DFT results

- (CH₃)₃CNH₂* → (CH₃)₃CNH* + H* on ethylbenzene-precovered Mo(110) (1.7 molecules/nm²), 1.75 nm² cell, PhEt: ethylbenzene: optB88-vdW//rev-vdW-DF2 (remark: the same calculation in rev-vdW-DF2 missed its lab check on clean surfaces' barriers; the barrier may be too high, as the path starts above the reactants' lowest state; the layer rearranges into a higher form than its reference, and a lower one may exist; the search may have missed a lower arrangement of the layer; the clean surface's cell may differ in width) change in transition-state energy from the clean surface, with both energies relative to the gas 0.39 eV
- HCOOH* dissociation to HCO* + OH* on Ru(10-15) with 1.2 chd/nm² preadsorbed, 1.69 nm² cell, chd: 1,3-cyclohexadiene: optB88-vdW//rev-vdW-DF2 (remark: the same calculation in rev-vdW-DF2 missed its lab check on clean surfaces' barriers; the clean surface's cell may differ in width) change in transition-state energy from the clean surface, with both energies relative to the gas 0.15 eV